Simulation summary

| Formula | Space group | Method | Remark | Result |
|---|---|---|---|---|
| rhombohedral Br₃H₄NSn | R3, No. 146 | r2SCAN | - | r2SCAN band gap without spin-orbit coupling 1.78 eV |
| triclinic Ag₂BaCl₈Pu | P1̄, No. 2 | r²SCAN+U | - | magnitude of the Pu spin magnetic moment with spin-orbit coupling 3.72 Bohr magnetons; total spin magnetic moment with spin-orbit coupling 3.85 μB per formula unit |
| orthorhombic Ta₂W | Cmcm, No. 63 | r2SCAN | - | imaginary dielectric function ε2 (interband only) at 0.5 eV 76; imaginary dielectric function ε2 (interband only) at 0.75 eV 54; imaginary dielectric function ε2 (interband only) at 1 eV 30; imaginary dielectric function ε2 (interband only) at 1.25 eV 19; imaginary dielectric function ε2 (interband only) at 1.5 eV 16; imaginary dielectric function ε2 (interband only) at 2 eV 18 |
| monoclinic Br₂ClPZn₃ | Pm, No. 6 | r²SCAN+rVV10 | - | distance to the convex hull 0.0 meV/atom; cohesive energy 2.68 eV atom⁻¹; ρ_calc 3.99 g/cm^3 |
| trigonal Au₄Ba₃Mg₂Sr₂ | P3̄m1, No. 164 | r²SCAN+rVV10 | - | Fermi-level density of states 0.59 per eV per atom |
| monoclinic Cl₄CsSb | C2/m, No. 12 | r²SCAN+rVV10 | - | hole effective mass along b 0.90 m0; mh* along a 17 m0 |
| Nb2CoAl3 | P63/mmc | r2SCAN | - | elastic shear modulus 102 GPa; Young's modulus E 253 GPa; Poisson's ratio ν 0.24; ρ_calc 6.10 g/cm^3; hydrostatic bulk modulus 163 GPa; universal elastic anisotropy (AU) 0.08 |
| rhombohedral Bi₂LiO₆Tl | R3, No. 146 | r²SCAN shifted to the HSE06 gap | - | no(589 nm) 3.38; nc(589 nm) 3.37 |
| monoclinic BBa₂Se₄ | P2₁/m, No. 11 | r²SCAN+rVV10 | - | formation energy -1.42 eV atom⁻¹ |
| orthorhombic B₂CrTi | Amm2, No. 38 | r2SCAN | metallic, and in good metals electrons carry most of the heat | B/G ratio 1.17; longitudinal sound velocity 10.1 km/s; transverse speed of sound 6.41 km/s; average sound speed v_avg 7.05 km/s; Debye temp. 1001 K; glass limit of κ_lat 2.9 W/(m K) |
| tetragonal CaPd₄Sn₂ | I4/mcm, No. 140 | r2SCAN | - | first-neighbor distance r(Pd–Sn) 2.66 Å; first-neighbor distance r(Ca–Pd) 3.14 Å |
| monoclinic As₂BaCrO₈ | C2/m, No. 12 | r²SCAN+U | - | mean Cr spin magnetic moment including the spin polarization it induces 2 Bohr magnetons |
| rhombohedral F₁₂Rb₂SrZn₃ | R3̄m, No. 166 | r2SCAN | - | saturation magnetisation μ_0M_s 0.086 T; DOS spin polarization at EF -100 % |
| orthorhombic Cu₃La₄Zn | Pmm2, No. 25 | r2SCAN | - | Fermi-level density of states 0.92 per eV per atom |
| orthorhombic Al₂As₆Sr₅ | Pbam, No. 55 | r²SCAN+rVV10 | - | first-neighbor distance r(Al–As) 2.47 Å; dNN(As–As) 2.52 Å; first-neighbor distance r(Sr–As) 3.10 Å |
| trigonal NaO₆TaTe | P3̄1c, No. 163 | r2SCAN | - | distance to the convex hull 34 meV/atom; cohesive energy 5.17 eV atom⁻¹; ρ_calc 5.84 g/cm^3; ΔHf (incl. SOC) -2.015 eV atom⁻¹ |
| orthorhombic B₆ReTb₂ | Pbam, No. 55 | r2SCAN | - | ⟨V_Bader⟩(Tb) 13.9 Å^3; ⟨V_Bader⟩(Re) 15.4 Å^3; ⟨V_Bader⟩(B) 9.2 Å^3 |
| cubic GeInV₆ | Pm3̄, No. 200 | r2SCAN | - | Fermi-level density of states 0.88 per eV per atom |
| rhombohedral B₆Co₁₂Pr | R3̄m, No. 166 | r2SCAN | - | ωp 2.72 eV; RMS Fermi velocity 2.24 ×10⁵ m/s; figure of merit ρ0λ 17.7 ×10⁻¹⁶ Ω m²; ωp,min 2.41 eV; maximum Drude plasma frequency 2.87 eV; ρ × λ (best axis) 17.5 ×10⁻¹⁶ Ω m² |
| Ba4Au2AsP | P2/m | r²SCAN+rVV10 | - | me* (DOS) 0.45 m0; Nc at 300 K 7.7e+18 cm^-3; energy difference between the first and second conduction bands 0.04 eV; hole eff. mass 4.6 m0; hole DOS mass mdh 8.5 m0; valence band effective density of states Nv at 300 K 6.2e+20 cm^-3 |
| monoclinic ordered Sn₀.₇₅Ge₀.₂₅Se | P2/c, No. 13 | HSE06 | - | computed E_gap with SO coupling 0.05 eV |
| hexagonal Al₃AuSc₃Sn₂ | P6̄2m, No. 189 | r2SCAN | - | Re εr at 633 nm wavelength 0.93; optical dielectric constant (imaginary part, 633 nm) 22 |
| tetragonal C₇Cs₃Cu₂N₇S₇Sr | I4̄2m, No. 121 | r2SCAN | - | formation energy -0.36 eV atom⁻¹ |
| orthorhombic FeIrMn₂P₂ | Pmc2₁, No. 26 | r2SCAN | - | largest magnetic moment from the spin density integrated over an atomic sphere 3.71 Bohr magnetons; relative energy of the lowest-lying non-altermagnetic spin structure (lowest altermagnet taken as zero) -56 meV per magnetic atom |